DFT results

substrate-free ZrO₂ film 6 cation layers thick, cut parallel to the (110) plane of the tetragonal P42/nmc crystal, indexing cell 3.6 Å × 3.6 Å × 5.2 Å, H₂O uptake of 1 per 26 Å² per side by HSE06 on r2SCAN+rVV10 geometries (remark: this method missed its lab check; it may have no barrier to the lower form; sensitive to the arrangement of H; only metastable; the k-mesh can miss a band edge) -> ionization energy (IE) from the bulk VBM to the higher of the two faces' vacuum levels 7.93 eV, ionisation energy from the bulk band edge (face with the lower vacuum level) 7.84 eV
a free-standing (100) film of 5 cation layers cut from non-polar orthorhombic (Pbcn) HfO2, indexed on a 4.9 × 5.7 × 5.2 Å cell, bare by HSE06 on r2SCAN+rVV10 geometries (remark: not checked against measurements; the k-mesh can miss a band edge) -> E_vac − E_VBM averaged over both surfaces 8.45 eV, electron affinity averaged over both surfaces 2.94 eV, calculated band gap Eg (counting any surface states) 5.5 eV